Simulation summary

GaN (10-10) surface, otherwise clean, reaction GaCl3(g) + NH2* → NH(GaCl2)* + HCl(g) (exchange with a surface group; the two bonds swap partners) at a surface Ga atom, a neighbouring N bears H, 1.32 nm² cell / r2SCAN+rVV10 (remark: the saddle covers only part of the step) / q_B(reacting N, TS): -1.35 e / q_B(reacting H, TS): 0.49 e / q_B(reacting Ga, TS): 1.66 e / q_B(reacting Cl, TS): -0.78 e
β-Si3N4(0001) with 6.0 NH2 and 6.0 NH per nm², reaction B-N-H* + AlCl3 → B-N-AlCl2* + HCl (next cycle's ligand exchange; following N-H* + BCl3 → N-BCl2* + HCl and then N-BCl2* + NH3 → N-BCl(NH2)* + HCl and then N-BCl(NH2)* + NH3 → N-B(NH2)2* + HCl; the grafted B is bonded to one NH of the surface), 1.50 nm² cell / r2SCAN+rVV10 (remark: charges from the smooth valence density) / net charge on the reacting N atom from Bader analysis of the transition state: -1.82 e / net charge on the reacting H atom from Bader analysis of the transition state: 0.47 e / net charge on the reacting Al atom from Bader analysis of the transition state: 2.41 e / net charge on the reacting Cl atom from Bader analysis of the transition state: -0.69 e